Simulation summary

monoclinic Ta2O3Cl4 (C2/m) | DFT (r2SCAN) | ε∞ 3.78
trigonal Sr2(CN2)F2 (P-3m1) | DFT (r2SCAN) | ε∞ 2.56
monoclinic K2Na(BF4)3 (C2) | DFT (r2SCAN) | ε∞ 1.67
tetragonal AgYOS (P4/nmm) | DFT (r2SCAN) | ε∞ 6.28
orthorhombic KTaB2O6 (Pna2_1) | DFT (r2SCAN) | ε∞ 3.15
tetragonal Ag3PS4 (silver orthothiophosphate) (I-42m) | DFT (r2SCAN) | ε∞ 6.60 | lowest optical phonon frequency at Γ -13 cm^-1 | maximum zone-center phonon frequency with LO-TO splitting 519 cm^-1
hexagonal barium dibromide | DFT (r2SCAN) | ε∞ 3.51
cubic Ac(HF2)3 (Pm-3) | hybrid DFT (HSE06) | ε∞ 2.22 | lowest optical phonon frequency at Γ 98 cm^-1 | maximum zone-center phonon frequency with LO-TO splitting 1756 cm^-1